CaCdS2O8 (Amm2), (010) surface, 10.4 Å film / PBEsol / γ_surf: 0.23 J m⁻²
rhombohedral Bi (11-20), 9.2 Å slab / SevenNet-0 (machine-learned potential) / γ_surf: 0.20 J m⁻² [experiment: Bi (phase not stated): mean surface energy 0.55 J/m² (523 K)]
CoCu (11-20) (P-6m2), 7.4 Å slab / RPBE (remark: doubtful: it includes the strain energy of another functional's geometry) / γ_surf: 2.18 J m⁻²
InGaAsP (Pmc21), (010) surface, 7.2 Å film / PBE / γ_surf: 0.45 J m⁻²
B20 NiSi (P213), (001) surface, 9.0 Å film / SevenNet-l3i5 (machine-learned potential) / γ_surf: 0.77 J m⁻²
GeNiPtSi (010) (P2₁/m), 7.1 Å slab / PBE / γ_surf: 1.41 J m⁻²
CHfNTi (110) (P4/mmm), 4.5 Å slab / PBEsol / γ_surf: 1.74 J m⁻²
Ge₂PdPt (010) (Pmn2₁), 5.8 Å slab / PBE / γ_surf: 1.23 J m⁻²
AsNb₂P (100) (Imm2), 6.7 Å slab / LDA / γ_surf: 2.78 J m⁻²
GaInSe₄Tl₂ (110) (P2/m), 10.2 Å slab / MACE-MPA-0 (machine-learned potential) / γ_surf: 0.13 J m⁻²
AlIn₂NSb₂ (100) (I-4m2), 4.1 Å slab / PBEsol / γ_surf: 0.41 J m⁻²
antifluorite Na2S (Fm-3m), (111) surface, 11.3 Å film / PBE+D3 (remark: doubtful: it includes the strain energy of another functional's geometry) / γ_surf: 0.45 J m⁻²
4H-ZnS (P63mc), (10-10) surface, 16.7 Å film / r2SCAN (remark: doubtful: it includes the strain energy of another functional's geometry) / γ_surf: 0.63 J m⁻²
NiAl5 (P2/m), (001) surface, 19.7 Å film / PBEsol (remark: doubtful: the cells may differ in a second way, such as a distortion that only some of them made, so their differences needn't come from the stated change) / γ_surf: 0.91 J m⁻²
CuAl3 (Pm-3m), (111) surface, 4.5 Å film / PBEsol / γ_surf: 0.97 J m⁻²
AlGa₄Sb₅ (100) (Imm2), 6.6 Å slab / LDA (remark: doubtful: it includes the strain energy of another functional's geometry) / γ_surf: 0.69 J m⁻²
AgAl (10-11) (R-3m), 10.2 Å slab / PW91 / γ_surf: 0.89 J m⁻²
ReSiZr (10-10) (P-62m), 6.0 Å slab / r2SCAN (remark: doubtful: it includes the strain energy of another functional's geometry) / γ_surf: 2.88 J m⁻²
NiSnTi₂ (100) (Ama2), 6.8 Å slab / PBE / γ_surf: 1.27 J m⁻²
O₅Ta₂ (010) (Cmmm), 19.7 Å slab / r2SCAN (remark: doubtful: it includes the strain energy of another functional's geometry) / γ_surf: 0.84 J m⁻²
theta-Al₂O₃ (100) (C2/m), 22.9 Å slab / PBE+D3 (remark: doubtful: it includes the strain energy of another functional's geometry) / γ_surf: 0.89 J m⁻² [experiment: Al2O3 (phase not stated): mean surface energy 0.905 J/m² (face)]
FeSi-type RuSi (P213), (001) surface, 4.7 Å film / PBE (remark: doubtful: it includes the strain energy of another functional's geometry) / γ_surf: 1.94 J m⁻²
Cd₅MgS₅Se (10-10) (P31m), 6.2 Å slab / r2SCAN+D3(BJ)-ATM (remark: doubtful: it includes the strain energy of another functional's geometry) / γ_surf: 0.55 J m⁻²
fluorite-type CoSi₂ (111) (Fm-3m), 12.4 Å slab / PBE / γ_surf: 1.44 J m⁻²